| crystal | system | method | remark | molecular adsorption energy (negative if bound) [eV] |
|---|---|---|---|---|
| bare Ru(0001) slab | H2 adsorbed on a full inhibitor layer of isopropanol (bound by iPrOH → C3H7O* + ½ H2; 3.8 per nm²), in-plane cell area 1.57 nm² | optB88-vdW//r²SCAN+rVV10 | r2SCAN+rVV10 missed its lab check on layers' densities and losses; the adsorbed molecule has a nearly broken bond | -0.18 |
| bare W(110) slab | triisobutylaluminium adsorbed on a full inhibitor layer of butanethiol (bound by BuSH → C4H9S* + ½ H2; 6.1 per nm²), in-plane cell area 1.48 nm² | rev-vdW-DF2//r²SCAN+rVV10 | not checked against measurements | -0.49 |
| chlorinated monoclinic HfO2(-111) surface with 2.3 terminal and 6.9 bridging Cl atoms per nm² | MoF6 adsorbed, in-plane cell area 1.31 nm² | rev-vdW-DF2//r²SCAN+rVV10 | not checked against measurements; includes the strain of a crowded layer | -0.24 |
| amorphous SiO2 with 4.1 OH per 100 Å² of surface | tricarbonyl(trimethylenemethane)ruthenium adsorbed on a full inhibitor layer of phenol (bound by phenol + OH* → C6H5O* + H2O; 4.1 per nm²), in-plane cell area 1.45 nm² | HSE06-D3(BJ)//r²SCAN+rVV10 | not checked against measurements; one patch of a glass that a learned potential made; the slab has a lower form | -0.54 |